DFT results

[PBEsol] PtNi7Si8 (Cm): formation enthalpy = -0.60 eV per atom
[PBEsol] CrTaW (No. 115): formation enthalpy = 0.02 eV per atom
[LDA] C4I4S3 (No. 2) (remark: doubtful: it includes the strain energy of another functional's geometry): formation enthalpy = 0.15 eV per atom
[PBEsol] Al2In2PSb3 (No. 115): formation enthalpy = -0.10 eV per atom
[vdW-DF-cx] Mg2CdZnTe4 (Cm): formation enthalpy = -0.57 eV per atom
[PBEsol] ordered GaP0.8Sb0.2 (No. 160): formation enthalpy = -0.30 eV per atom
[SevenNet-l3i5 (machine-learned potential)] CsF6Re (No. 148): formation enthalpy = -2.49 eV per atom
[r2SCAN] Co8IrPt (No. 156) (remark: doubtful: it includes the strain energy of another functional's geometry): formation enthalpy = 0.03 eV per atom